Y3NiAl3Si2 [P-62m] by r²SCAN => modulus of rigidity (G) 70 GPa, Young's modulus 169 GPa
ScMn2SiC [Cmcm] by r²SCAN => modulus of rigidity (G) 86 GPa, Young's modulus 218 GPa
Hf2IrZn [Fm-3m] by r²SCAN => modulus of rigidity (G) 37 GPa, Young's modulus 102 GPa
LiC6 [P6/mmm] by r²SCAN => modulus of rigidity (G) 126 GPa, Young's modulus 299 GPa
Nb3N2 [Immm] by r2SCAN+rVV10 => modulus of rigidity (G) 120 GPa, Young's modulus 316 GPa
Ca2HfSnO6 [P21/c] by r²SCAN => modulus of rigidity (G) 96 GPa, Young's modulus 242 GPa
V2ReCo [P4/mmm] by r²SCAN => modulus of rigidity (G) 124 GPa, Young's modulus 319 GPa
Zr3ReOsSi2 [I41md] by r²SCAN => modulus of rigidity (G) 70 GPa, Young's modulus 188 GPa
W2Be [I4/mcm] by PBEsol => modulus of rigidity (G) 167 GPa, Young's modulus 419 GPa
Ti5Re2B6 [Cmmm] by r²SCAN => modulus of rigidity (G) 187 GPa, Young's modulus 453 GPa
MgZr3N [Pm-3m] by r²SCAN => modulus of rigidity (G) 70 GPa, Young's modulus 179 GPa
LaY2BiTa2O12 [P2/c] by r²SCAN => modulus of rigidity (G) 61 GPa, Young's modulus 160 GPa
ZnGa2GeP4 [I-4] by r²SCAN => modulus of rigidity (G) 57 GPa, Young's modulus 139 GPa
calcium hafnium oxide [R3c] by r²SCAN => modulus of rigidity (G) 86 GPa, Young's modulus 221 GPa
Sc6Ga2C [Fm-3m] by r²SCAN => modulus of rigidity (G) 57 GPa, Young's modulus 139 GPa
Ca4PbTi3O12 [P21] by r²SCAN => modulus of rigidity (G) 83 GPa, Young's modulus 211 GPa